Calculated properties

- amorphous In-Zn oxide (In:Zn = 1:5), O atom (bonded to 4 Zn; 3.31 Å from the defect) at interstitial H (charge -1; as H on metal; nearest metals In at 1.8 Å, Zn at 1.8 Å, Zn at 2.8 Å, Zn at 2.9 Å and Zn at 3.0 Å): HSE06 on r2SCAN geometries (remark: such values missed their lab check; a learned potential made the glass; usually not the lowest form at this charge; the sign means little, as η is near 1) quadrupole coupling C_Q of ¹⁷O 1.69 MHz
- a-Ga-Zn-O (cation ratio Ga:Zn = 1:5), O atom (bonded to 4 Zn; 2.59 Å from the defect) at interstitial H (charge -1; as H on metal; nearest metals Zn at 1.8 Å, Zn at 1.8 Å, Zn at 2.6 Å, Zn at 2.8 Å and Zn at 2.8 Å): r²SCAN (remark: such values missed their lab check; a learned potential made the glass; usually not the lowest form at this charge) quadrupole coupling C_Q of ¹⁷O -1.86 MHz, field-gradient asymmetry η 0.46